## bcc In (001), 7.4 Å film
r2SCAN results
remark: doubtful
work function Φ: 4.17 eV
expt.: In (tetragonal, I4/mmm): work function 4.12 eV

## HfLiGa (P-6m2), (11-20) surface, 8.8 Å film
PBEsol results
work function Φ: 3.71 eV

## GeSb₂Te₄, Mg_{Sb} (site 1 of 2) in a sheet, 1 in 8
r2SCAN results
remark: doubtful
work function Φ: 4.93 eV

## SnCu, (10-10) film, about 7 Å thick
optB88-vdW results
work function Φ: 4.43 eV